Relaxed structures from a DFT study of these cases:
- C on Ga's site with added H near the interface of Al2O3 on GaN(0001)
- C on Ga's site near the interface of Al2O3 on GaN(0001)

They can include metastable forms and reference structures, such as a clean host or a free molecule. Learned potentials proposed many of the starting structures, and made any amorphous part.

A periodic cell (Al52CGa74H5N75O79), relaxed in r2SCAN:
286
Lattice="11.4785 0 0 -0.4415 11.47 0 -0.3313 -0.3754 23.6772" pbc="T T T"
N 0.796 10.092 0.028
N 8.735 2.462 0.115
N 2.525 4.016 0.089
N 10.956 4.802 0.136
N 7.861 5.507 0.051
N 6.546 0.175 0.247
N 0.335 1.702 0.184
N 4.746 6.274 0.19
N 6.964 8.565 0.17
N 3.909 9.368 0.192
N 1.691 7.064 0.258
N 10.037 7.842 0.291
N 9.154 10.895 0.283
Ga 5.168 1.493 0.674
Ga 2.161 2.201 0.705
Ga 7.353 3.747 0.687
Ga 2.549 10.635 0.737
Ga 10.469 3.022 0.769
Ga 4.311 4.474 0.771
Ga 1.227 5.25 0.825
Ga 9.573 6.017 0.821
Ga 6.556 6.76 0.792
Ga 3.48 7.586 0.846
Ga 0.34 8.354 0.82
Ga 10.966 11.347 0.786
Ga 8.307 0.736 0.871
Ga 8.687 9.097 0.908
Ga 5.664 9.835 0.852
N 5.205 1.455 2.657
N 2.114 2.21 2.669
N 10.488 2.995 2.711
N 7.394 3.743 2.688
N 4.3 4.5 2.734
N 0.346 8.318 2.747
N 2.542 10.635 2.691
N 10.955 11.387 2.72
N 8.303 0.695 2.801
N 1.227 5.272 2.768
N 9.607 6.033 2.775
N 6.526 6.802 2.754
N 3.428 7.584 2.789
N 8.726 9.109 2.841
N 5.634 9.866 2.792
Ga 3.447 0.945 3.33
Ga 0.342 1.714 3.341
Ga 5.638 3.225 3.347
Ga 0.793 10.107 3.346
Ga 6.517 0.197 3.387
Ga 8.724 2.496 3.384
Ga 2.541 3.973 3.392
Ga 10.936 4.759 3.402
Ga 7.836 5.511 3.381
Ga 4.754 6.285 3.378
Ga 1.659 7.057 3.421
Ga 10.064 7.818 3.418
Ga 6.95 8.586 3.43
Ga 3.845 9.387 3.421
Ga 9.21 10.902 3.445
N 0.763 10.032 5.243
N 6.548 0.186 5.342
N 3.492 0.951 5.261
N 0.287 1.743 5.266
N 8.72 2.481 5.344
N 5.643 3.241 5.313
N 7.843 5.531 5.338
N 4.742 6.304 5.333
N 2.521 3.965 5.351
N 10.927 4.766 5.361
N 1.639 7.052 5.388
N 10.065 7.821 5.389
N 6.95 8.611 5.377
N 3.806 9.408 5.389
N 9.256 10.902 5.411
Ga 5.202 1.45 5.944
Ga 4.293 4.498 5.936
Ga 0.078 -0.079 6.04
Ga 8.323 0.677 5.982
Ga 2.075 2.117 5.995
Ga 10.493 2.971 5.972
Ga 7.397 3.747 5.97
Ga 1.218 5.257 6.002
Ga 9.607 6.038 5.985
Ga 6.517 6.808 5.963
Ga 3.415 7.592 5.964
Ga 0.346 8.369 6.016
Ga 8.741 9.118 5.988
Ga 5.593 9.891 5.98
Ga 2.392 10.71 6.03
H 1.662 0.446 6.638
N 8.332 0.631 7.946
N 5.122 1.401 7.907
N 7.41 3.727 7.928
N 4.311 4.512 7.884
N 9.639 6.053 7.943
N 6.531 6.813 7.91
N 3.414 7.561 7.913
N 8.722 9.077 7.939
N 5.543 9.889 7.936
N 2.093 2.264 7.986
N 10.541 2.889 7.951
N 1.192 5.338 7.983
N 0.413 8.646 8.075
N 2.195 10.479 8.127
N -0.31 11.09 8.149
Ga 5.606 3.209 8.515
Ga 4.761 6.295 8.498
Ga 6.924 8.622 8.527
Ga 6.5 0.192 8.576
Ga 3.33 0.906 8.597
Ga 0.399 1.594 8.645
Ga 8.744 2.43 8.555
Ga 2.56 4.032 8.559
Ga 10.908 4.729 8.587
Ga 7.846 5.537 8.567
Ga 1.667 7.143 8.603
Ga 10.068 7.854 8.607
Ga 3.765 9.337 8.576
C 0.773 10.076 8.622
Ga 9.235 10.812 8.611
N 0.772 10.037 10.232
N 5.613 3.248 10.447
N 4.764 6.325 10.421
N 6.462 0.26 10.529
N 3.381 0.933 10.54
N 8.732 2.448 10.494
N 2.592 4 10.518
N 7.803 5.536 10.529
N 10.046 7.762 10.546
N 6.956 8.672 10.459
N 3.837 9.365 10.501
N 9.18 10.877 10.542
N 0.333 1.628 10.622
N 10.866 4.739 10.563
N 1.684 7.047 10.572
Ga 7.381 3.717 11.047
Ga 1.21 5.227 11.011
Ga 10.468 2.922 11.149
Ga 4.368 4.564 11.082
Ga 6.491 6.869 11.077
Ga 3.479 7.585 11.115
Ga 8.733 9.106 11.11
Ga 5.606 9.931 11.086
Ga 2.502 10.609 11.11
Ga 8.259 0.671 11.195
Ga 5.112 1.527 11.193
Ga 2.107 2.228 11.177
Ga 0.316 8.255 11.194
Ga -0.517 11.251 11.179
Ga 9.525 6.017 11.28
H 8.293 0.603 12.727
O 1.114 5.014 12.839
O 6.553 7.383 12.84
O 7.306 3.352 12.872
O 4.791 4.803 12.916
O 3.86 7.51 12.91
O 9.045 8.932 12.924
O 5.299 10.013 12.895
O -0.191 10.589 12.935
O 4.69 1.995 12.978
O 1.834 2.436 13.004
O 2.523 10.8 13.005
O 10.405 3 13.084
O 9.021 6.118 13.136
O 0.215 7.827 13.117
Al 8.108 7.647 13.668
Al 5.611 3.338 13.756
Al 0.543 3.56 13.788
Al 5.27 8.403 13.819
Al 8.734 2.907 13.88
Al 4.026 6.068 13.934
Al 0.841 6.369 13.926
Al 10.562 9.148 14.034
Al 4.101 10.918 13.959
Al 1.118 11.088 14.215
Al 2.944 2.357 14.408
O 8.669 1.337 14.742
O -0.274 5.227 14.835
O 2.42 6.197 14.768
Al 9.352 5.735 14.914
O 6.955 8.625 14.851
O 5.569 0.47 14.988
O 4.135 3.619 14.984
O 4.215 9.434 14.98
O 3.115 0.68 15.12
O 0.425 0.752 15.075
O 5.071 6.871 15.077
O 9.665 7.621 15.094
O 6.661 2.979 15.226
O 8.978 4.02 15.178
O 0.702 9.6 15.187
O 9.451 10.241 15.162
Al 10.158 0.494 15.337
O 1.428 3.091 15.321
Al 7.047 1.173 15.581
O 7.526 5.949 15.636
Al 7.977 9.639 15.918
Al 6.5 7.326 16.13
Al 7.468 4.224 16.287
Al 4.539 0.834 16.488
Al 2.415 6.494 16.515
O 7.288 11.095 16.547
Al 0.671 1.961 16.582
Al -0.161 5.075 16.64
Al 4.344 3.965 16.715
Al 4.066 9.162 16.672
O 10.378 1.432 16.802
O 2.583 8.219 16.842
O 9.722 5.828 16.948
O 0.739 6.51 16.917
Al 0.972 9.105 16.865
Al 9.628 7.614 17.023
O 7.979 8.276 17.067
O 6.174 1.432 17.199
O 3.835 2.356 17.255
O 5.927 4.526 17.361
O 3.227 5.211 17.41
O 5.334 8.067 17.354
O 10.763 8.924 17.419
O 0.007 3.546 17.479
O 3.989 10.762 17.461
O 8.523 3.812 17.763
Al 9.61 2.46 17.989
Al 7.179 0.364 18.07
O 1.54 1.368 18.063
O 1.555 9.857 18.455
O 8.532 1.194 18.726
Al 9.061 5.357 18.69
Al 3.308 2.319 18.945
O 9.702 7.231 18.987
Al 5.074 7.685 19.068
Al 10.274 9.316 19.109
Al 1.541 -0.02 19.187
Al 5.894 4.643 19.19
O 2.139 3.671 19.333
O 5.922 10.809 19.25
O -0.624 11.031 19.302
Al 0.32 3.488 19.378
O 10.721 4.973 19.414
Al 2.936 5.319 19.377
O 4.652 6.016 19.41
O 3.75 8.825 19.417
O 8.683 10.128 19.356
Al 4.106 10.666 19.364
O 10.594 2.202 19.485
O 1.683 6.645 19.462
O 3.401 0.613 19.598
Al 1.947 8.453 19.642
Al 9.874 0.516 19.68
O 4.805 3.28 19.66
O 7.538 5.207 19.701
Al -0.192 6.675 19.808
O 6.498 8.101 19.943
Al 7.117 9.692 19.872
O 0.116 8.51 20.069
O 1.586 -0.275 21.127
O 6.73 2.101 21.339
O 0.54 3.649 21.307
O 3.052 5.136 21.304
O 3.983 10.627 21.325
O 9.321 0.64 21.408
O 5.804 4.782 21.536
O 10.772 6.323 21.546
O 2.043 8.657 21.465
O 3.405 2.296 21.556
Al 5.235 2.951 21.558
O 8.967 3.865 21.586
O 7.239 9.765 21.642
Al 3.167 0.466 21.676
Al 7.601 5.137 21.656
O 8.014 6.926 21.729
O 4.829 7.645 21.749
O 10.025 9.269 21.735
Al 0.479 9.599 21.76
Al 8.342 2.14 21.906
Al 2.236 3.651 21.88
Al 10.61 4.53 21.936
Al 6.628 8.077 21.904
Al 4.476 5.901 22.005
Al 3.665 9.009 22.017
Al 9.623 7.533 22.143
Al 8.764 10.486 22.143
H -0.015 1.311 22.84
H 6.26 -0.243 22.904
H 1.375 6.705 22.915
N 3.097 0.52 23.647
N 5.26 2.878 23.654

A periodic cell (Al52CGa74H5N75O79, charge +1, net moment 1 μB), relaxed in r2SCAN:
286
Lattice="11.4785 0 0 -0.4415 11.47 0 -0.3313 -0.3754 23.6772" pbc="T T T"
N 0.794 10.092 0.04
N 8.739 2.46 0.124
N 2.523 4.011 0.096
N 10.954 4.794 0.142
N 7.861 5.502 0.055
N 0.336 1.697 0.2
N 4.745 6.27 0.186
N 6.962 8.56 0.168
N 3.905 9.367 0.195
N 6.539 0.175 0.252
N 1.686 7.064 0.262
N 10.039 7.836 0.298
N 9.152 10.892 0.29
Ga 5.16 1.49 0.681
Ga 2.16 2.198 0.711
Ga 7.353 3.743 0.684
Ga 2.547 10.632 0.738
Ga 10.472 3.015 0.779
Ga 4.312 4.471 0.764
Ga 1.224 5.249 0.819
Ga 9.572 6.011 0.818
Ga 6.555 6.754 0.783
Ga 3.479 7.58 0.834
Ga 0.339 8.356 0.825
Ga 5.665 9.831 0.84
Ga 10.963 11.344 0.79
Ga 8.302 0.735 0.864
Ga 8.685 9.089 0.899
N 5.186 1.447 2.681
N 2.11 2.207 2.692
N 10.499 2.98 2.735
N 7.394 3.735 2.693
N 4.303 4.496 2.732
N 6.528 6.794 2.75
N 2.541 10.63 2.707
N 10.949 11.383 2.736
N 8.292 0.693 2.799
N 1.225 5.275 2.768
N 9.611 6.026 2.778
N 3.428 7.575 2.782
N 0.347 8.328 2.763
N 8.724 9.099 2.835
N 5.638 9.861 2.785
Ga 3.433 0.937 3.346
Ga 5.638 3.221 3.344
Ga 6.509 0.191 3.381
Ga 0.347 1.7 3.359
Ga 8.723 2.491 3.383
Ga 2.544 3.984 3.373
Ga 10.938 4.755 3.401
Ga 7.838 5.505 3.375
Ga 4.758 6.28 3.367
Ga 1.661 7.058 3.414
Ga 10.063 7.812 3.412
Ga 6.95 8.576 3.417
Ga 3.856 9.372 3.392
Ga 0.792 10.113 3.354
Ga 9.189 10.892 3.418
N 6.527 0.184 5.338
N 3.433 0.928 5.319
N 0.324 1.692 5.327
N 8.733 2.473 5.345
N 5.638 3.226 5.314
N 2.527 3.994 5.34
N 7.848 5.525 5.336
N 4.749 6.298 5.325
N 0.772 10.083 5.28
N 10.936 4.75 5.364
N 1.639 7.069 5.385
N 10.076 7.823 5.387
N 6.95 8.599 5.366
N 3.831 9.38 5.368
N 9.214 10.886 5.391
Ga 4.309 4.503 5.934
Ga 8.299 0.682 5.977
Ga 5.188 1.445 5.957
Ga 2.096 2.204 5.976
Ga 10.5 2.961 5.989
Ga 7.402 3.741 5.967
Ga 1.213 5.277 6.003
Ga 9.612 6.032 5.982
Ga 6.522 6.8 5.96
Ga 3.424 7.571 5.96
Ga 0.349 8.38 6.022
Ga 8.73 9.095 5.982
Ga 5.612 9.882 5.974
Ga 2.468 10.628 5.994
Ga -0.475 11.352 6.007
H 1.649 0.413 6.841
N 8.332 0.64 7.935
N 5.131 1.408 7.91
N 7.415 3.732 7.922
N 4.311 4.514 7.878
N 9.643 6.061 7.938
N 6.534 6.816 7.906
N 3.418 7.569 7.906
N 8.728 9.083 7.93
N 5.553 9.893 7.924
N 2.091 2.246 7.959
N 10.542 2.9 7.958
N 1.195 5.342 7.979
N 0.419 8.66 8.065
N 2.199 10.51 8.079
N -0.297 11.118 8.101
Ga 5.615 3.22 8.516
Ga 4.764 6.298 8.5
Ga 6.929 8.622 8.528
Ga 6.507 0.195 8.576
Ga 3.356 0.925 8.608
Ga 8.742 2.438 8.56
Ga 2.562 4.035 8.555
Ga 10.908 4.742 8.594
Ga 7.85 5.542 8.568
Ga 1.673 7.149 8.605
Ga 10.07 7.859 8.608
Ga 3.783 9.343 8.565
C 0.777 10.079 8.607
Ga 9.224 10.822 8.601
Ga 0.389 1.619 8.661
N 0.779 10.056 10.191
N 5.619 3.255 10.441
N 4.765 6.329 10.418
N 6.472 0.262 10.52
N 3.387 0.943 10.536
N 8.736 2.452 10.493
N 2.591 3.999 10.505
N 7.807 5.543 10.525
N 10.051 7.77 10.541
N 6.959 8.678 10.454
N 3.835 9.376 10.483
N 9.192 10.881 10.523
N 0.339 1.637 10.623
N 10.868 4.747 10.562
N 1.686 7.056 10.566
Ga 1.213 5.233 11.012
Ga 7.385 3.724 11.051
Ga 4.371 4.567 11.083
Ga 6.494 6.873 11.079
Ga 3.482 7.593 11.112
Ga 8.736 9.112 11.109
Ga 5.609 9.936 11.085
Ga 2.506 10.62 11.107
Ga 8.267 0.674 11.193
Ga 5.13 1.531 11.19
Ga 2.115 2.234 11.193
Ga 10.469 2.932 11.157
Ga 0.317 8.26 11.196
Ga -0.511 11.257 11.175
Ga 9.527 6.024 11.286
H 8.313 0.581 12.722
O 1.117 5.021 12.835
O 6.554 7.392 12.837
O 7.308 3.353 12.868
O 4.784 4.799 12.915
O 3.861 7.519 12.902
O 9.047 8.934 12.918
O 5.293 10.023 12.887
O -0.182 10.582 12.915
O 4.719 1.974 12.962
O 1.836 2.449 13.012
O 2.519 10.804 12.993
O 10.403 3.007 13.081
O 9.021 6.122 13.133
O 0.217 7.827 13.109
Al 8.108 7.652 13.671
Al 5.607 3.326 13.755
Al 0.533 3.576 13.795
Al 5.269 8.415 13.82
Al 8.729 2.911 13.884
Al 4.029 6.076 13.928
Al 0.845 6.374 13.928
Al 10.56 9.146 14.038
Al 4.098 10.937 13.956
Al 1.117 11.087 14.214
Al 2.913 2.362 14.442
O 8.668 1.336 14.734
O -0.27 5.222 14.829
O 2.425 6.197 14.763
O 6.954 8.633 14.849
Al 9.352 5.738 14.916
O 5.569 0.475 14.993
O 4.133 3.603 14.982
O 4.213 9.446 14.974
O 3.111 0.674 15.111
O 0.421 0.751 15.07
O 5.072 6.88 15.07
O 9.666 7.623 15.088
O 6.665 2.981 15.221
O 8.981 4.024 15.179
O 0.696 9.596 15.18
O 9.45 10.243 15.155
Al 10.154 0.496 15.337
O 1.414 3.094 15.33
Al 7.049 1.175 15.584
O 7.526 5.954 15.631
Al 7.977 9.645 15.919
Al 6.5 7.33 16.128
Al 7.468 4.228 16.286
Al 4.544 0.834 16.493
Al 2.419 6.496 16.512
O 7.293 11.102 16.549
Al 0.66 1.961 16.592
Al -0.158 5.076 16.639
Al 4.343 3.963 16.712
Al 4.066 9.166 16.666
O 10.371 1.434 16.802
O 2.584 8.222 16.836
O 9.724 5.829 16.943
O 0.739 6.516 16.901
Al 0.971 9.1 16.861
Al 9.626 7.614 17.024
O 7.978 8.278 17.064
O 6.175 1.437 17.202
O 3.83 2.353 17.251
O 5.924 4.528 17.356
O 3.226 5.209 17.407
O 5.331 8.069 17.353
O 10.761 8.925 17.416
O 0.006 3.549 17.483
O 3.989 10.763 17.463
O 8.521 3.815 17.762
Al 9.604 2.46 17.995
Al 7.178 0.367 18.075
O 1.54 1.367 18.064
O 1.552 9.853 18.455
O 8.529 1.195 18.735
Al 9.06 5.357 18.69
Al 3.302 2.315 18.939
O 9.699 7.226 18.985
Al 5.071 7.684 19.067
Al 10.275 9.32 19.105
Al 1.54 -0.022 19.188
Al 5.891 4.64 19.185
O 2.138 3.669 19.337
O 5.921 10.808 19.252
O -0.624 11.032 19.303
Al 0.317 3.487 19.381
O 10.717 4.97 19.422
Al 2.931 5.318 19.376
O 4.649 6.014 19.413
O 3.747 8.824 19.425
O 8.685 10.127 19.366
Al 4.104 10.665 19.365
O 10.592 2.201 19.487
O 1.677 6.644 19.459
O 3.397 0.611 19.602
Al 1.942 8.452 19.643
Al 9.875 0.516 19.685
O 4.804 3.274 19.658
O 7.535 5.203 19.702
Al -0.196 6.673 19.811
O 6.495 8.101 19.945
Al 7.116 9.692 19.875
O 0.11 8.509 20.072
O 1.583 -0.278 21.134
O 0.538 3.643 21.314
O 3.047 5.135 21.306
O 3.981 10.628 21.332
O 9.326 0.639 21.417
O 6.73 2.093 21.352
O 5.802 4.774 21.542
O 2.037 8.653 21.47
O 3.408 2.293 21.567
Al 5.234 2.946 21.55
O 8.965 3.861 21.591
Al 7.6 5.132 21.648
O 10.774 6.319 21.553
O 7.239 9.762 21.646
Al 3.165 0.465 21.675
O 8.014 6.921 21.733
O 4.827 7.643 21.754
O 10.028 9.266 21.75
Al 0.475 9.597 21.762
Al 8.345 2.138 21.909
Al 2.235 3.647 21.88
Al 10.609 4.525 21.936
Al 6.627 8.073 21.898
Al 4.475 5.898 21.997
Al 3.662 9.007 22.012
Al 9.623 7.529 22.145
Al 8.764 10.483 22.145
H 6.246 -0.232 22.908
H -0.014 1.308 22.855
H 1.361 6.709 22.918
N 3.092 0.518 23.659
N 5.26 2.871 23.666

A periodic cell (Al52CGa74H5N75O79, charge +2), relaxed in r2SCAN:
286
Lattice="11.4785 0 0 -0.4415 11.47 0 -0.3313 -0.3754 23.6772" pbc="T T T"
N 0.79 10.102 0.049
N 8.73 2.473 0.113
N 2.518 4.018 0.093
N 10.948 4.806 0.139
N 7.856 5.511 0.053
N 6.523 0.182 0.246
N 0.329 1.707 0.202
N 4.74 6.276 0.185
N 6.955 8.566 0.166
N 3.895 9.374 0.202
N 1.678 7.077 0.271
N 10.041 7.846 0.299
N 9.145 10.903 0.292
Ga 5.145 1.497 0.68
Ga 2.155 2.206 0.705
Ga 7.344 3.753 0.675
Ga 2.538 10.64 0.747
Ga 8.285 0.748 0.841
Ga 10.461 3.028 0.765
Ga 4.306 4.478 0.758
Ga 1.22 5.258 0.811
Ga 9.567 6.024 0.812
Ga 6.55 6.761 0.778
Ga 3.475 7.585 0.832
Ga 0.335 8.373 0.837
Ga 5.658 9.837 0.835
Ga 10.957 11.354 0.792
Ga 8.678 9.094 0.887
N 5.157 1.454 2.687
N 2.105 2.216 2.689
N 10.481 3.003 2.721
N 7.379 3.75 2.688
N 4.296 4.504 2.73
N 6.521 6.802 2.747
N 2.525 10.634 2.728
N 10.932 11.402 2.745
N 8.261 0.716 2.774
N 1.22 5.287 2.765
N 9.604 6.047 2.775
N 3.426 7.579 2.784
N 0.346 8.352 2.786
N 8.714 9.101 2.821
N 5.629 9.867 2.784
Ga 0.334 1.735 3.334
Ga 5.627 3.226 3.337
Ga 6.486 0.202 3.365
Ga 3.409 0.94 3.361
Ga 8.708 2.506 3.362
Ga 2.539 3.994 3.362
Ga 10.929 4.775 3.385
Ga 7.833 5.517 3.366
Ga 4.757 6.283 3.359
Ga 1.66 7.067 3.408
Ga 10.059 7.83 3.407
Ga 6.944 8.581 3.406
Ga 3.85 9.373 3.386
Ga 0.772 10.14 3.383
Ga 9.146 10.907 3.37
N 6.481 0.194 5.323
N 0.318 1.75 5.294
N 8.717 2.493 5.329
N 5.623 3.219 5.313
N 2.525 3.998 5.335
N 10.93 4.787 5.348
N 7.852 5.538 5.331
N 4.757 6.293 5.323
N 9.127 10.909 5.322
N 3.377 0.906 5.367
N 1.647 7.082 5.39
N 10.091 7.855 5.399
N 6.952 8.604 5.361
N 3.828 9.371 5.374
N 0.727 10.161 5.35
Ga 11.315 -0.011 5.897
Ga 8.243 0.711 5.948
Ga 4.306 4.502 5.925
Ga 5.149 1.444 5.959
Ga 2.072 2.216 5.965
Ga 10.477 3.008 5.964
Ga 7.387 3.757 5.952
Ga 1.21 5.279 5.983
Ga 9.613 6.062 5.976
Ga 6.528 6.807 5.951
Ga 3.439 7.558 5.957
Ga 0.373 8.401 6.008
Ga 8.731 9.123 5.963
Ga 5.618 9.886 5.954
Ga 2.466 10.594 5.997
N 11.213 0.092 7.84
N 8.221 0.704 7.911
N 5.084 1.399 7.916
N 2.062 2.186 7.938
N 10.479 3.023 7.934
N 7.39 3.761 7.911
N 4.308 4.495 7.874
N 9.651 6.114 7.937
N 6.556 6.824 7.901
N 3.462 7.535 7.911
N 8.778 9.123 7.924
N 5.611 9.889 7.912
N 1.211 5.282 7.967
N 0.561 8.592 8.119
N 2.245 10.39 8.115
H -0.025 10.889 8.155
Ga 8.71 2.478 8.539
Ga 5.61 3.21 8.511
Ga 2.574 3.972 8.543
Ga 4.807 6.262 8.5
Ga 6.984 8.618 8.522
Ga 6.466 0.211 8.578
Ga 3.334 0.904 8.629
Ga 0.297 1.763 8.609
Ga 10.894 4.794 8.597
Ga 7.864 5.553 8.563
Ga 1.767 7.002 8.627
Ga 10.088 7.879 8.635
Ga 3.924 9.271 8.583
Ga 9.1 10.921 8.558
C 1.239 9.644 8.808
N 1.007 9.848 10.15
N 5.633 3.236 10.435
N 4.803 6.301 10.418
N 6.484 0.249 10.526
N 3.398 0.911 10.547
N 8.745 2.449 10.477
N 2.613 3.954 10.497
N 7.834 5.533 10.522
N 7.009 8.665 10.45
N 3.91 9.337 10.491
N 9.222 10.874 10.492
N 0.346 1.633 10.593
N 10.887 4.748 10.567
N 1.739 6.99 10.581
N 10.09 7.763 10.555
Ga 7.394 3.72 11.048
Ga 1.241 5.179 11.03
Ga 4.389 4.543 11.085
Ga 6.527 6.861 11.084
Ga 3.529 7.558 11.126
Ga 8.777 9.108 11.113
Ga 5.671 9.918 11.107
Ga 8.272 0.683 11.186
Ga 5.145 1.522 11.198
Ga 2.126 2.204 11.2
Ga 10.465 2.942 11.159
Ga 0.356 8.169 11.236
Ga 2.609 10.591 11.153
Ga -0.133 -0.129 11.251
Ga 9.543 6.013 11.302
H 8.37 0.554 12.71
O 1.139 4.988 12.848
O 6.584 7.392 12.834
O 7.315 3.332 12.859
O 4.803 4.787 12.913
O 3.891 7.508 12.912
O 9.083 8.931 12.919
O 5.326 10.014 12.899
O -0.139 10.584 12.878
O 4.718 1.971 12.959
O 1.833 2.408 13.012
O 2.556 10.768 13.011
O 10.405 2.989 13.076
O 9.043 6.116 13.139
O 0.25 7.801 13.124
Al 8.135 7.651 13.68
Al 5.617 3.315 13.76
Al 0.535 3.551 13.807
Al 5.3 8.401 13.835
Al 8.727 2.902 13.893
Al 4.057 6.062 13.936
Al 0.871 6.341 13.95
Al 4.129 10.917 13.975
Al 10.577 9.123 14.072
Al 1.15 11.092 14.236
Al 2.925 2.349 14.441
O 8.673 1.321 14.727
O -0.256 5.197 14.833
O 2.456 6.179 14.764
O 6.977 8.627 14.849
Al 9.367 5.728 14.93
O 5.573 0.484 14.998
O 4.146 3.591 14.98
O 4.249 9.435 14.987
O 0.424 0.741 15.063
O 3.11 0.656 15.108
O 5.101 6.869 15.072
O 9.684 7.622 15.086
O 6.685 2.976 15.215
O 8.99 4.016 15.179
O 0.696 9.586 15.168
O 9.461 10.241 15.153
Al 10.16 0.494 15.346
O 1.433 3.077 15.325
Al 7.06 1.171 15.591
O 7.546 5.952 15.632
Al 7.989 9.644 15.926
Al 6.52 7.326 16.14
Al 7.474 4.226 16.288
Al 4.556 0.834 16.506
Al 2.441 6.502 16.509
Al 0.67 1.968 16.601
Al -0.136 5.088 16.649
O 7.302 11.101 16.552
Al 4.344 3.96 16.715
Al 4.086 9.168 16.681
O 10.378 1.454 16.795
O 2.603 8.227 16.825
O 9.741 5.827 16.937
O 0.748 6.553 16.854
Al 0.976 9.074 16.858
Al 9.635 7.61 17.038
O 7.988 8.274 17.064
O 6.187 1.44 17.204
O 3.834 2.349 17.25
O 5.928 4.527 17.35
O 3.223 5.204 17.406
O 5.345 8.063 17.358
O 10.761 8.93 17.411
O 0.04 3.562 17.483
O 4 10.765 17.468
O 8.527 3.819 17.762
Al 9.601 2.461 17.998
Al 7.183 0.366 18.081
O 1.55 1.366 18.063
O 1.552 9.845 18.447
O 8.536 1.195 18.734
Al 9.064 5.358 18.693
Al 3.302 2.314 18.941
O 9.702 7.221 18.977
Al 5.075 7.685 19.074
Al 10.284 9.334 19.1
Al 1.549 -0.026 19.183
Al 5.891 4.642 19.183
O 2.142 3.668 19.345
O 5.926 10.808 19.258
O -0.618 11.042 19.295
Al 0.322 3.492 19.384
O 10.722 4.974 19.418
Al 2.932 5.319 19.379
O 4.649 6.015 19.411
O 1.674 6.646 19.444
O 3.749 8.826 19.422
O 8.692 10.13 19.365
Al 4.112 10.665 19.376
O 10.597 2.207 19.481
O 3.4 0.609 19.602
Al 1.942 8.453 19.645
Al 9.882 0.522 19.688
O 4.804 3.277 19.654
O 7.534 5.209 19.698
Al -0.197 6.678 19.815
O 6.499 8.103 19.95
Al 7.123 9.693 19.878
O 0.108 8.512 20.07
O 1.584 -0.279 21.132
O 6.726 2.096 21.345
O 0.535 3.648 21.314
O 3.044 5.142 21.305
O 3.981 10.629 21.337
O 9.329 0.647 21.416
Al 5.231 2.949 21.545
O 5.8 4.779 21.541
O 2.033 8.651 21.472
O 3.407 2.295 21.566
O 8.963 3.87 21.584
Al 7.598 5.141 21.645
O 10.773 6.325 21.552
O 7.244 9.767 21.648
Al 3.162 0.466 21.675
O 8.017 6.928 21.735
O 4.824 7.649 21.754
O 10.032 9.275 21.755
Al 0.474 9.601 21.765
Al 8.341 2.146 21.898
Al 2.233 3.651 21.874
Al 10.606 4.532 21.932
Al 6.626 8.079 21.896
Al 4.473 5.903 21.995
Al 3.657 9.009 22.018
Al 9.625 7.537 22.146
Al 8.767 10.491 22.145
H 6.217 -0.225 22.901
H -0.02 1.313 22.857
H 1.349 6.729 22.927
N 3.083 0.521 23.661
N 5.253 2.875 23.666
